According to scalar-relativistic Hartree-Fock, an isolated pair of neutral Zr and La atoms (lowest electronic state found, head-on collision, by centre-of-mass energy) (remark: not checked against measurements) has a minimum approach distance at an energy of 1000 eV of 0.710 Å and a minimum approach distance at an energy of 3000 eV of 0.508 Å.
At the ωB97X-D3(BJ) level, gaseous Rh(acac)(chd)⁻ (doublet, anion of: (acetylacetonato)(1,3-cyclohexadiene)rhodium) shows a Rh Hirshfeld charge of 0.25 e, a Hirshfeld charge of the acetylacetonate ligand of -0.57 e, a Hirshfeld charge on the 1,3-cyclohexadiene ligand of -0.68 e, a spin population (Hirshfeld) of the rhodium atom of 0.66, a Hirshfeld spin population on the acetylacetonato ligand of 0.05 and a Hirshfeld spin population on the 1,3-cyclohexadiene ligand of 0.29.
According to HSE06 on r²SCAN+rVV10 geometries, Pbcn-phase HfO2 with B substituting 12.5% of the cations, compensated by O vacancies at 3.12% of O sites (stress-free, one quasi-random Hf28B4O62 cell) (remark: not checked against measurements) has a calculated band gap (counting any defect levels) of 6.0 eV.
At the optB88-vdW//rev-vdW-DF2 level, the conversion of an adsorbed C5 ring to adsorbed CCCCC on Ir(111) (ring-C5: a ring of bare carbon atoms) (remark: the same calculation in rev-vdW-DF2 missed its lab check) shows an activation energy (Ea) relative to the adsorbed reactant state of 0.18 eV.
According to harmonic transition-state theory on rev-vdW-DF2, the conversion of adsorbed AlH3Cl and adsorbed TaCl4 into adsorbed TaHCl4 and adsorbed AlH2Cl on Al-terminated Al3Ta(110) (remark: this method missed its lab check on barriers; the program warned about an electronic state; a lower path, on which other bonds change too, may exist) has a log10 of the forward rate constant in site⁻¹ s⁻¹ at 200 °C and unit coverages of 3.4, a log10 of the forward rate constant in site⁻¹ s⁻¹ at 300 °C and unit coverages of 5.1 and a log10 of the forward rate constant in site⁻¹ s⁻¹ at 400 °C and unit coverages of 6.3.
At the DFT (r2SCAN) level, a Zn atom (bonded to 4 O; 3.63 Å from the defect) at interstitial H (charge +1; as a hydroxyl; nearest metals Ga at 2.5 Å, Zn at 2.5 Å, Zn at 2.7 Å, Ga at 2.8 Å and Ga at 3.0 Å) in amorphous form of InGaZnO4 (remark: not checked against measurements; a learned potential made the glass; includes a lasting rearrangement of the glass; without the cell's charged background, about 0.2 eV higher per unit of positive charge; with the core hole its sign may differ) shows an initial-state Zn 1s core-level binding energy shift relative to the Zn average in the defect-free film of -0.32 eV and a defect-induced initial-state shift in the Zn 1s binding energy of the same atom of -0.03 eV.
According to HSE06+rVV10 on r²SCAN+rVV10 geometries, one Ni atom on a free-standing h-BN sheet, one layer thick, with a 21.8° grain boundary built from 5-7 dislocation cores with B-B bonds (remark: not checked against measurements) has an Eb(top→bottom) through the sheet, referenced to the landing site of 1.60 eV and a permeation barrier through the sheet from the lower side, relative to the adsorption site where the atom lands of 1.31 eV.
According to scalar-relativistic r²SCAN, an isolated Br⁰–Xe⁰ atom pair (lowest electronic state found, spin-unrestricted) has a net number of unpaired electrons at 0.3 Å of 3, a net number of unpaired electrons at 0.35 Å of 1, a net number of unpaired electrons at 0.4 Å of 1, a net number of unpaired electrons at 0.45 Å of 1, a net number of unpaired electrons at 0.5 Å of 7 and a net number of unpaired electrons at 0.6 Å of 5.
According to r²SCAN+rVV10//rev-vdW-DF2, the reaction of adsorbed Cp with adsorbed atomic O to form adsorbed cyclo[CCHCHCHCH] and adsorbed OH on Ni(111) (remark: the same calculation in rev-vdW-DF2 missed its lab check) has an ETS − EIS, with the reactants adsorbed separately as the initial state of 1.34 eV.
According to DFT (r2SCAN), Cd_{Ni} in MnP-type NiSi (remark: not checked against measurements) has a trace of the relaxation volume tensor of 13.0 Å^3, a slope of the defect formation energy versus biaxial strain in the (001) plane (tensile positive) of -205 meV/% and a strain coefficient of the formation energy for uniaxial stress along [100], tension positive of -47 meV/%.
According to HSE06 on r²SCAN geometries, a Zn atom (bonded to 4 O; 3.26 Å from the defect) at interstitial H (charge -1; as H on metal; nearest metals Zn at 1.7 Å, Zn at 1.8 Å, Zn at 2.2 Å, Zn at 2.7 Å and Zn at 2.9 Å) in non-crystalline In–Ga–Zn oxide with [In]:[Ga]:[Zn] = 1:1:4 (remark: such values missed their lab check; a learned potential made the glass; usually not the lowest form at this charge) has a ⁶⁷Zn quadrupole coupling C_Q (eQV_zz/h) of -16.1 MHz.
At the B2GP-PLYP-D3(BJ)//ωB97X-D3(BJ) level, the gas-phase ion-pair formation e⁻ + BMe2(OiPr) → BMe2⁺ + OiPr⁻ + e⁻ (remark: not checked against measurements) shows a thermodynamic threshold energy at 0 K of 10.11 eV.